{"formula": "Y2FeIr4P3", "sg": "#21", "case": "Au on the Ir site (Au_Ir) (site 2 of 3), substituted fraction x = 1/12", "xc": "PBEsol", "substitution energy [eV]": 1.92}
{"formula": "BiSb5Se2Te7", "sg": "#156", "xc": "rev-vdW-DF2", "calculated energy gap between occupied and unoccupied states [eV]": 0.188}
{"formula": "MgNbCo2", "case": "(110) slab, roughly 11 Å in thickness, outermost Mg sites occupied by In", "xc": "HSE06", "magnetization M [μB per atom]": 0.48}
{"formula": "alpha-iron disilicide", "case": "(101)-oriented surface, d_slab = 4.8 Å", "xc": "HSE06", "calculated band gap [eV]": 0.00, "observed": "bulk FeSi2 (β, Cmce): band gap = 0.85 eV (direct)"}
{"formula": "BaSrRu2O6", "sg": "#121", "case": "(100)-oriented surface, d_slab = 11.1 Å", "xc": "r2SCAN", "calculated band gap [eV]": 0.00}
{"formula": "Nb2MoCu", "sg": "P4/mmm", "case": "Hf substituting for Mo, 1 in 8", "xc": "r2SCAN", "near-Fermi-level density of states (DOS, window half-width ≈ 0.4 eV) [states/eV per atom]": 0.782}
{"formula": "Sc3RuAl3Sn2", "sg": "P-62m", "case": "Hf substituting for Sc, 1 in 9", "xc": "r2SCAN+SOC", "remark": "doubtful: it includes the strain energy of another functional's geometry", "substitution energy [eV]": 0.64}
{"formula": "chalcopyrite silver gallium telluride", "case": "Lu on the Ag site (Lu_Ag), substituted fraction x = 1/8", "xc": "LDA", "remark": "doubtful: it includes the strain energy of another functional's geometry", "substitution energy [eV]": -0.26}
{"formula": "PdAuAgSn2", "sg": "#156", "xc": "r2SCAN-L", "near-Fermi-level density of states (DOS, window half-width ≈ 0.4 eV) [states/eV per atom]": 0.336}
{"formula": "Mn7Fe9", "sg": "#221", "case": "Zn on the Mn site (Zn_Mn) (site 3 of 3), substituted fraction x = 1/14", "xc": "PBEsol+DMFT", "largest persistent d-electron local moment in the paramagnet [μ_B]": 2.109, "largest instantaneous d-shell magnetic moment [μ_B]": 2.756}
{"formula": "vanadium nitride", "sg": "#109", "case": "(110)-oriented surface, d_slab = 5.6 Å", "xc": "r2SCAN+rVV10", "E_vac − E_CBM [eV]": 3.11}
{"formula": "ScPd14Ag", "sg": "P4/mmm", "xc": "HSE03", "near-Fermi-level density of states (DOS, window half-width ≈ 0.4 eV) [states/eV per atom]": 0.875}
{"formula": "Hf2TaNb3N6", "sg": "P3m1", "case": "Zr substituting for Hf (site 1 of 2), 1 in 8", "xc": "r2SCAN+rVV10", "substitution energy [eV]": -0.02}
{"formula": "W", "sg": "Pm-3n", "case": "Y substituting for W (14-fold site), 1 in 32", "xc": "PET-OMat-S (machine-learned potential)", "substitution energy [eV]": 2.39}
{"formula": "PdSnSe4", "case": "Cu on the Pd site (Cu_Pd) in a sheet, substituted fraction x = 1/6", "xc": "PBEsol", "vacuum work function [eV]": 5.56}
{"formula": "NaAg2TlSe2", "sg": "#164", "case": "(11-20)-oriented surface, d_slab = 6.7 Å", "xc": "PBEsol", "surface energy σ [J/m^2]": 0.47}